DFT results

r²SCAN gives Ni₂YSb₂ [P4/nmm, #129] an electrons per atom (filled shells, Y 4d) of 2.2, a band centre from the Fermi level (filled shells, Y 4d) of -2.73 eV, an electrons per atom (filled shells, Ni 3d) of 9.0, a band centre from the Fermi level (filled shells, Ni 3d) of -2.09 eV, an electrons per atom (filled shells, Sb 5s) of 1.6 and a band centre from the Fermi level (filled shells, Sb 5s) of -10.33 eV.
r2SCAN+U gives VScLiCl₆ [P3̄1c, #163] an electrons per atom (filled shells, Sc 3d) of 1.5, an electrons per atom (filled shells, V 3d) of 3.6, a band centre from the valence band top (filled shells, V 3d) of -0.88 eV, an electrons per atom (filled shells, Cl 3p) of 5.5 and a band centre from the valence band top (filled shells, Cl 3p) of -3.59 eV.
r2SCAN+U gives CuPtCrO6 [C2/c] an electrons per atom (filled shells, O 2p) of 4.8 and a band centre from the Fermi level (filled shells, O 2p) of -3.80 eV.
r²SCAN predicts that Sn₄PdRh₃Sr₂ [P4̄m2, #115] has an electrons per atom (filled shells, Rh 4d) of 8.6, a band centre from the Fermi level (filled shells, Rh 4d) of -2.28 eV, an electrons per atom (filled shells, Pd 4d) of 9.4, a band centre from the Fermi level (filled shells, Pd 4d) of -3.37 eV, an electrons per atom (filled shells, Sn 5s) of 1.5 and a band centre from the Fermi level (filled shells, Sn 5s) of -7.76 eV.